Simulation summary

Formula	Symmetry	Functional	Remark	Enthalpy of mixing ΔH_mix from the Pmm2 end members Y2Au3Ge and Y2Au3Si [meV/atom]
Y4Au6SiGe	Fmm2	r2SCAN meta-GGA	doubtful: the cell and its end members may not have kept one structure	-1.009